First-principles data

FeCoNi2 (Pmm2), (110) surface, 8.1 Å film
functional: PET-OMat-S (machine-learned potential)
E_surf: 2.1 J/m²